Within optB88-vdW, a neutral Sb-site vacancy (VSb) (site 1 of 3) in Sr2AgCu3Sb4 (strontium silver copper antimonide) (P-4m2, No. 115) (30-atom host supercell) is found to have an electronic density of states near the Fermi level (within about 0.4 eV) of 0.310 states/eV per atom.
Within r2SCAN, the (10-10) surface of Nb4V2Mo3 (P-3m1) (11.6 Å film) is found to have a surface energy γ of 2.84 J/m².
Within HSE12s, the Fe-Au-Zn compound FeAuZn (P4/nmm, No. 129) is found to have a calculated band gap of 0.00 eV.
VPt3SSe7 (Pm, No. 6) was studied in r2SCAN+D3(BJ), where its electronic density of states near the Fermi level (within about 0.4 eV) equals 0.278 states/eV per atom, its spin polarisation in the vicinity of the Fermi level equals 39.97 % and its highest spin magnetic moment among all atomic sites equals 1.640 μ_B.
Within r2SCAN-L, the (010) surface of Cd3S2Te (Fdd2) (12.8 Å film) (remark: doubtful: it includes the strain energy of another functional's geometry) is found to have a surface energy γ of 0.31 J/m².
the (11-20) O3-type NaCoO2 surface (t_film = 8.7 Å) was studied in PBEsol (remark: doubtful), where its surface energy γ equals 1.51 J/m².
Substitutional Re on the Zr site (ReZr) (4-fold site) in Zr3GeO8 (I-42m, No. 121) (dopant: Re, 8.33%) was studied in HSE06 (remark: doubtful: two programs disagree under PBEsol), where its highest spin magnetic moment among all atomic sites equals 0.566 μ_B.
TaPd2Zn (P4/mmm) was studied in HSE06, where its calculated band gap equals 0.00 eV.
The (001) surface of PdAg2 (I4/mmm) (5.9 Å film) was studied in r2SCAN, where its electronic density of states near the Fermi level (within about 0.2 eV) equals 0.327 states/eV per atom.
A neutral C-site vacancy (VC) in Ti3AuC (titanium gold carbide) (Pm-3m, No. 221) (40-atom cell, chemical potentials of the pure elements) was studied in PBEsol (remark: doubtful), where its energy of formation equals 2.53 eV.
Within HISS, a (110) film of PdSn (about 10 Å thick, with Pb for the outermost Sn) is found to have a WF of 4.30 eV.
Within r2SCAN+SOC, Ti substituting for Si in Ta2Si (I4/mcm) (1 in 8) (remark: doubtful: it includes the strain energy of another functional's geometry) is found to have a substitution energy E_sub of 3.26 eV.
Substitutional Co on the Ni site (CoNi) (12-fold site) in La-Ni-Cu compound LaNi6Cu6 (C2/m, No. 12) (1/12 substitution) was studied in LDA, where its electronic density of states near the Fermi level (within about 0.4 eV) equals 0.904 states/eV per atom, its spin polarisation in the vicinity of the Fermi level equals -12.48 % and its highest spin magnetic moment among all atomic sites equals 1.063 μ_B.
Within GAM, the (010) surface of Ba2Zn2PAsO (Cm) (4.0 Å film) (remark: doubtful: it includes the strain energy of another functional's geometry) is found to have a surface energy γ of 0.61 J/m².
Within HSE06+D3(BJ), substitutional As on the S site (AsS) (site 2 of 2) in Hf5S4Se6 (P-1, No. 2) (1/8 substitution) (remark: doubtful: it includes the strain energy of another functional's geometry) is found to have a substitution energy E_sub of 3.11 eV.
Substitutional P on the Si site (PSi) (site 2 of 2) in BaSrMg2Si2 (barium strontium magnesium silicide) (P4mm, No. 99) (1/16 substitution) was studied in PBEsol, where its substitution energy E_sub equals -1.17 eV.
Within HSE06, the (010) Cd4ZnSe2Te3 surface (Imm2, No. 44) (t_film = 4.4 Å) is found to have a calculated band gap of 2.51 eV.
Within r2SCAN, neutral antisite Ir on the Ga sublattice (IrGa) in Ir-Zn-Ga compound Ir2Zn2Ga (P4/mbm, No. 127) (30-atom cell, chemical potentials of the pure elements) is found to have an energy of formation of 2.22 eV.
CaPb2SnTe2S2 (P2/m, No. 10) was studied in r2SCAN, where its average distance d_avg from Te to the 6 nearest atoms equals 3.105 Å and its average distance d_avg from S to the 6 nearest atoms equals 3.106 Å.
NiTeO2 (P1, No. 1) was studied in TASK, where its highest spin magnetic moment among all atomic sites equals 1.429 μ_B.
Within SevenNet-l3i5 (machine-learned potential), CuPtF6 (copper platinum fluoride) (R-3, No. 148) is found to have a lowest q = 0 optical phonon frequency ν_opt (minus sign if imaginary) of 109.5 cm⁻¹.
Within SCAN+rVV10, substitutional O on the N site (ON) (site 4 of 7) in Sc4Al3N7 (scandium aluminum nitride) (Cm, No. 8) (1/21 substitution) is found to have a calculated largest energy gap near the Fermi level of 1.048 eV and a calculated E_LUMO − E_HOMO of 0.000 eV.
A (10-10) thin film of Ta-Mo-Fe compound TaMoFe4 (approx. thickness 8 Å, Co instead of the outermost Fe) was studied in PBEsol, where its mean nearest-neighbor separation equals 2.404 Å, its height difference Δz between the highest and lowest atoms equals 6.822 Å and its shortest interatomic distance between a substituted site and the remainder of the film equals 2.344 Å.
the La-Ir-Co-Al compound LaIr2CoAl4 (R-3m, No. 166) was studied in r2SCAN, where its lattice parameter a equals 4.171 Å and its lattice parameter c equals 26.94 Å.